Calculated properties

We ran r2SCAN+rVV10 on the band of the skeletal bend at O bonded to C and two Mo (mixed with the Mo-O stretch of O bonded to C and two Mo; one mode per cell) at the reacting site after the step OMe* → H2C=O* + H* (earlier: OMe is adsorbed alone) on adsorbate-free Mo(110) (lateral cell size 1.1 nm²) (remark: not checked against measurements; the product may have lower forms) and found that its IR intensity per cell with the field normal to the surface is 0.8 km/mol.
We ran rev-vdW-DF2 on the band of the in-plane vibration of H bonded to three Ir (the highest in wavenumber of 3 such; 2 modes per cell) at the reacting site after the step SiH3* → SiH2* + H* (earlier: SiH4 dissociates at its bond to H) on adsorbate-free Ir(111) (lateral cell size 1.0 nm²) (remark: not checked against measurements; one H had left the Si atom beforehand, which the equation doesn't show; the product may have lower forms) and found that its IR intensity per cell with the field normal to the surface is 0.4 km/mol.
We ran r2SCAN on an O atom (bonded to 3 In and 1 Ga; 3.63 Å from the defect) at an O vacancy (charge 0; the missing O was bonded to 2 In and 2 Ga; nearest metals Ga at 1.5 Å, Ga at 1.7 Å, In at 2.5 Å, In at 2.7 Å and In at 3.6 Å) in amorphous ternary oxide containing indium and gallium in a mole ratio of 3 to 1 (remark: not checked against measurements; a learned potential made the glass; with the core hole its sign may differ) and found that its O 1s XPS binding energy shift (initial-state approximation) referenced to the mean of all O sites in the defect-free film is -0.10 eV and its O 1s BE shift (initial state only, same atom, defective minus pristine) is -0.03 eV.
When a free-standing [0001] nanowire (d = 0.82 nm) of hexagonal Al3Ir (P63/mmc) (27 atoms per unit cell, composition Al20Ir7, T = 300 K, transport along the wire axis) is calculated with r2SCAN (remark: not checked against measurements; partly reconstructed from the ideal cut), the G_ball (ΔE_F = -0.2 eV) is 1.41 G₀, the G_ball (ΔE_F = -0.1 eV) is 2.44 G₀, the G_ball (ΔE_F = +0.1 eV) is 2.66 G₀ and the G_ball (ΔE_F = +0.2 eV) is 3.02 G₀.
When OH adsorbed on the O-precovered (12.9 nm⁻²), Si-terminated (112) surface of tetragonal WSi2 (simulation cell of 1.24 nm² in the surface plane) is calculated with rev-vdW-DF2 (remark: the surface itself rearranges; the layer rearranges into a higher form than its reference, and a lower one may exist; may include a further rebuilding of the surface), the shortest adsorbate-to-substrate O–Si bond distance is 1.62 Å and the d(O–H) in the adsorbate is 0.97 Å.
When a free-standing (111) nanofilm (thickness 0.68 nm) of cubic Pt (Fm-3m) (3 atomic planes, ordered array of 7.5 Cl adatoms per nm² on the upper surface) is calculated with RPBE on rescaled PBEsol geometries (remark: not checked against measurements; the adsorbed atoms are so close that they probably repel and overlap), the [E(slab + n Cl) − E(slab) − (n/2) E(Cl2)]/n without ZPE is -0.57 eV.
When the formation of neutral [Sc(C4H3O6)(H2O)4] and H⁺ from the [Sc(C4H4O6)(H2O)4]⁺ cation in water (ligand, in any protonation state: L-tartrate) is calculated with r2SCAN-D4/SMD//B3LYP-D4 with no outer waters and a literature proton hydration energy (remark: the same calculation in ωB97M-V/SMD missed its lab check; the method's mean absolute error on like measurements is 4.0 log units), the −log K_a at 25 °C is 2.6.
We ran DD-RSH-CAM on Mn on Ti's site in rhombohedral BaTiO3 (R3m) and found that its nearest-neighbour distance d_NN of Mn (neighbour: O), charge +3 is 1.77 Å, its distance of the Mn atom from the lattice site, charge +3 is 0.23 Å, its nearest-neighbour distance d_NN of Mn (neighbour: O), charge +2 is 1.84 Å, its distance of the Mn atom from the lattice site, charge +2 is 0.33 Å, its nearest-neighbour distance d_NN of Mn (neighbour: O), charge 0 is 1.83 Å and its distance of the Mn atom from the lattice site, charge 0 is 0.10 Å.
When the C-N pair (CO–NO) in monoclinic ZrO2 (charge 0, spin 1/2, on the O site with 4 Zr at a mean 2.21 Å and the O site with 3 Zr at a mean 2.09 Å, about C1 symmetry, nucleus: Zr with 6 O at 2.08 to 2.21 Å and 1 C at 2.46 Å, 3.04 Å from the atom with the most spin) is calculated with HSE06 (remark: this charge is never the stable one; the isotropic part lacks core polarization), the Zr-91 spin-dipolar hyperfine constant A_dip (A∥ = A_iso + 2A_dip) is -10.3 MHz.
When CO on GaN(10-10) capped by one F per surface Ga and one H per surface N (adsorbed without dissociation, 1.01/nm²) is calculated with ωB97M-V//r2SCAN+rVV10 (remark: not checked against measurements), the adsorption energy, defined as E(adsorbate/surface) − E(surface) − E(free adsorbate) is -0.29 eV.
We ran HISS on interstitial oxygen near the interface between amorphous ZrO2 and the underlying amorphous Al2O3 (inside the amorphous ZrO2 film, 2.7 Å off interface 1, +2 state bonded to 1 aluminum and 1 oxygen, -2 state bonded to 3 aluminum) (remark: one site in one model; includes a wider rearrangement of the stack; the defect moves or rebonds away from this site; its depth differs with its charge; the same calculation in HSE06 missed its lab check) and found that its effective correlation energy U for defect charge q = +1 is 0.74 eV.
We ran ωB97X-D3(BJ) on gaseous Pt(CH3CH2O)(CH3)(cod) (cod: 1,5-cyclooctadiene) and found that its permanent dipole moment is 4.09 D.
When hydrolysis of the Si–O bond in SiF3-OZr(OH)3 (zirconium silicate cluster model) by water in aqueous solution (microsolvated by 3 additional waters, in pure water, associative channel) is calculated with ωB97M-V/SMD//B3LYP-D4 (remark: this method missed its lab check; in ωB97M-V/SMD it lies below a neighboring minimum, so is no barrier from that side; includes the metal's uptake of water; the metal may hold too few waters; forms with a further bridge, which can be much lower, were left out), the Gibbs free energy of the fourth transition state (H transfer) relative to the separated reactants at 25 °C is -26.0 kJ/mol.
We ran rev-vdW-DF2 on AlH3 on Al-terminated NiAl(100) and found that its ΔZPE_ads is 0.1 eV, its total net Bader charge summed over the adsorbate atoms is -1.47 e, its adsorbate-induced work function change, one adsorbate per 1.0 nm² is 0.03 eV and its top harmonic vibrational frequency of the adsorbed species is 1393 cm-1.
When the Mg-Mg pair (MgIn–MgIn) in bixbyite In2O3 (Ia-3) (charge -1, spin 1/2, on the In site with 6 O at a mean 2.18 Å and the In site with 6 O at a mean 2.19 Å, about C1 symmetry, nucleus: Mg with 6 O at 2.12 to 2.26 Å, part of the defect, 2.26 Å from the atom with the most spin) is calculated with HSE06 (remark: this charge is never the stable one), the ²⁵Mg quadrupolar coupling constant C_Q is 5.78 MHz, the quadrupolar asymmetry parameter η_Q is 0.42, the ∫(ρ↑ − ρ↓) dV over the atom's Voronoi cell is -0.004 electrons, the integrated s spin density inside the atomic PAW sphere is -0.001 electrons and the p-orbital spin population in the atom's PAW sphere is -0.001 electrons.
We ran r2SCAN on an O atom (bonded to 3 In and 1 Ga at 2.07 to 2.25 Å) in amorphous ternary oxide containing indium and gallium in a mole ratio of 1 to 2 (defect-free, melt-quenched sample 3) (remark: such values missed their lab check; a learned potential made the glass) and found that its ¹⁷O QCC (C_Q) is 2.07 MHz and its η_Q is 0.78.
We ran r2SCAN ΔSCF on r2SCAN+rVV10 geometries on a surface Hf atom (bonded to 5 O and F, and to F of the adsorbate; 3.2 Å below the adsorbate-free surface's top heavy atom) beside reacted ClF3 (split into ClF2 (on Hf) and F (on Hf)) on amorphous HfO2 with 6.7 F per nm² (coverage 0.84 per nm²) (remark: its lab check passed, but had no case like this; one small patch, and a learned potential made the glass; the surface is metastable, as it has a lower form; other products may be lower; less sure for a transition metal in a compound) and found that its Hf 4f7/2 core-level shift with respect to the substrate line is 0.62 eV, its Hf 4f7/2 CLS in the initial-state approximation, relative to the substrate peak is 0.45 eV and its final-state component of the Hf 4f7/2 CLS (referenced to the substrate line) is 0.17 eV.
We ran binary-encounter-Bethe (BEB) theory on G0W0 levels//ωB97X-D3(BJ) on gaseous GaCl(OMe) (name: chloro(methoxo)gallium) (remark: not checked against measurements) and found that its 10 eV total electron ionisation (EI) cross-section is 0.0884 Å², its 12 eV total electron ionisation (EI) cross-section is 0.413 Å², its 15 eV total electron ionisation (EI) cross-section is 1.77 Å², its 20 eV total electron ionisation (EI) cross-section is 4.27 Å², its 30 eV total electron ionisation (EI) cross-section is 7.67 Å² and its 50 eV total electron ionisation (EI) cross-section is 10.5 Å².
We ran harmonic transition-state theory on r2SCAN+rVV10//rev-vdW-DF2 on the reaction Al(CH3)Cl* → Al(CH3)* + Cl* on Rh(100) (remark: the same calculation in rev-vdW-DF2 missed its lab check on barriers; the path may rise further; only an estimate, as no saddle converged) and found that its log10 of the rate constant of the forward reaction in s⁻¹ at 200 °C is 8.6, its log10 of the rate constant of the forward reaction in s⁻¹ at 300 °C is 9.2, its log10 of the rate constant of the forward reaction in s⁻¹ at 400 °C is 9.7 and its lg(k_rev/s⁻¹) at 300 °C, site-normalised, unit coverages is 3.0.
When the band of the O-H stretch of hydrogen-bonded OH bonded to Si (one mode per cell) at the reacting site before the step O-HfCl3* + MeNH2 → O-HfCl2(NHMe)* + HCl (earlier: HfCl4 binds at O-H and loses Cl as HCl) on hydroxylated (101) face of α-cristobalite SiO2 with 4.9 OH nm⁻² present as single silanols (lateral cell size 1.6 nm²) is calculated with r2SCAN+rVV10, the mean bond distance of the stretching bonds is 0.969 Å, the Cartesian interatomic force constant along the bond is 45.3 eV/Å² and the H-bond length d(H···Cl) is 2.26 Å.
We ran DD-r2SCAN on the Al-N pair (AlY–NO) in cubic Y2O3 (ground-state configuration in each charge state) (remark: the supercell may bias an open shell's anisotropy; not checked against measurements) and found that its P_min (q = +2, E_F at VBM), lowest principal value of the elastic dipole tensor P_ij (P > 0 for expansion) is -11.8 eV, its elastic dipole P_mid (intermediate eigenvalue, positive for outward expansion of the crystal), charge +2, E_F = VBM is -3.6 eV and its highest principal component of the elastic dipole tensor, P_max (charge state +2, Fermi level at the valence band maximum, positive for expansion of the host) is 3.1 eV.
When Ti on Ga's site next to a vacancy of O in β-Ga2O3 (C2/m) (on the Ga site with 6 O neighbours at a mean 2.00 Å and the O site with 3 Ga neighbours at a mean 1.87 Å, net spin 0 μB at charge +1 and 1 μB at charge 0) is calculated with HSE06 (remark: the pair isn't bound at some charges; the host also self-traps holes; such barriers missed their lab check, and real ones can be far lower), the classical hole capture barrier at charge 0 from the configuration coordinate diagram is 1.52 eV and the hole capture barrier from Marcus theory (initial charge state 0) is 1.08 eV.
When the gas-phase silylation NiCl2 + SiHCl3 → Ni(SiCl3)Cl + HCl is calculated with CCSD(T)//ωB97X-D3(BJ) (remark: not checked against measurements; a large T1 diagnostic; an atom bridges the metal and another atom in the product), the ΔH_r(T = 298 K) is 59.5 kJ/mol.
We ran one-shot HSE06 on r2SCAN+rVV10 orbitals and geometries on an unsupported (0001) slab of corundum-type α-Al2O3 (space group R-3c) containing 7 cation layers (indexed on a 4.8 × 4.8 × 13.0 Å cell, 2×2 supercell, clean, 1 La substituting for Al per 78 Å² cell in the outermost cation layer) (remark: not checked against measurements; the k-mesh can miss a band edge) and found that its IE (dopant-side face) is 5.83 eV and its ionisation potential of the surface furthest from the dopants is 7.27 eV.